Computed values

At the r2SCAN meta-GGA level, CrRuFeAl (F-43m) (remark: doubtful: two programs disagree under PBEsol) shows an optical extinction coefficient at a wavelength of 589 nm of 4.123 and an optical extinction coefficient at a wavelength of 193 nm of 2.093.
At the BEEF-vdW level, In2AlN2As (P3m1) shows an optical extinction coefficient at a wavelength of 589 nm of 2.422 and an optical extinction coefficient at a wavelength of 193 nm of 1.365.
According to DFT (PBEsol), Mo3PtB4 (Pmmm) (remark: doubtful: two programs disagree under PBEsol) has an optical extinction coefficient at a wavelength of 589 nm of 3.673 and an optical extinction coefficient at a wavelength of 193 nm of 2.184.
According to DD-RSH-CAM, CsBrI6 (R-3m) (remark: doubtful) has an optical extinction coefficient at a wavelength of 589 nm of 0.000.